We ran DFT (PBEsol) on NiCu (Pm3̄m, #221) and found that its density ρ is 9.384 g/cm³, its average nearest-neighbor distance is 2.413 angstrom, its lattice parameter a is 2.786 angstrom and its shortest interatomic distance involving Ni is 2.413 angstrom. We ran DFT (PBE) on HfMoGe₂ (Immm, #71) and found that its density ρ is 10.07 g/cm³, its average nearest-neighbor distance is 2.645 angstrom, its lattice parameter a is 3.512 angstrom, its unit cell dimension b is 4.899 angstrom, its c-axis lattice parameter is 8.043 angstrom and its mean distance between the molybdenum site and the 12 closest atoms is 2.949 angstrom. We ran DFT (PBEsol) on HgBe3S3Se (P3m1) and found that its density ρ is 4.838 g/cm³, its average nearest-neighbor distance is 2.166 angstrom, its lattice parameter a is 3.606 angstrom, its c-axis lattice parameter is 12.28 angstrom and its mean distance between the beryllium site and the 4 closest atoms is 2.177 angstrom. In the lab, Nb (Im-3m) shows a density of 8.57 g/cm³ (at STP) and a = 3.296 Å (bcc). When body-centered cubic niobium is calculated with DFT (PBE), the density ρ is 8.515 g/cm³, the average nearest-neighbor distance is 2.866 angstrom, the lattice parameter a is 3.309 angstrom and the mean distance between the niobium site and the 8 closest atoms is 2.866 angstrom.